HSE run on Hg₅Pb₃Se₈ (P3m1) finished: calculated electronic band gap = 0.50 eV
r²SCAN run on Ga₄CuNi₂Pt (P4mm) finished: volume = 13.0 Å3/atom
r2SCAN+SOC run on ZnIr₂Fe (P4/mmm), +3% biaxial strain parallel to (001) finished: calculated electronic band gap = 0.00 eV
r²SCAN run on Be3ZnTe3S (R3m) finished: volume = 21.8 Å3/atom
GGA-PBEsol run on Ga₄RhLaSi₂ (P4/mmm) finished: formation enthalpy = -0.54 eV per atom
PBEsol+DMFT run on VAgI₄ (C2) finished: maximum long-time d-shell magnetic moment in the paramagnetic phase = 2.098 μ_B, instantaneous d-shell moment (maximum over sites) = 2.357 μ_B
BEEF-vdW run on Pd6MnNiS8 (P2/m) finished: DOS within ~0.4 eV of EF = 0.295 states/eV per atom, spin polarization near the Fermi level = -20.39 %, largest local spin magnetic moment μ_spin = 3.725 μ_B
HSE12s run on Ni₉Nb₄Ti₂ (P1̄) finished: calculated electronic band gap = 0.00 eV